{"compound": "ordered Zn0.75Cd0.25As2", "space_group": "No. 21", "method": "PET-OMat-S (machine-learned potential)", "S-wave velocity of the polycrystalline material [km/s]": 1.994, "θ_D from the mean sound velocity [K]": 230.9}
{"compound": "Hf4TaVNb2N8", "space_group": "No. 42", "method": "MACE-MPA-0 (machine-learned potential)", "S-wave velocity of the polycrystalline material [km/s]": 3.589, "θ_D from the mean sound velocity [K]": 534.4}